{"compound": "m-ZrO2", "system": "Y-F pair (YZr–FO), charge -1, spin 1/2, on the O site with 3 Zr at a mean 2.09 Å, about C1 symmetry, nucleus: Zr with 7 O at 2.05 to 2.29 Å, 5.71 Å from the atom with the most spin", "method": "PBEsol on HSE06 geometries", "remark": "hardly checked against measurements for such a metal; much of the isotropic part may be the PAW potential's error; the isotropic part is numerically unsure by about 3 MHz; the orbital term is left out, and may be large; the isotropic part lacks core polarization", "isotropic ⁹¹Zr hyperfine coupling a [MHz]": -6.55}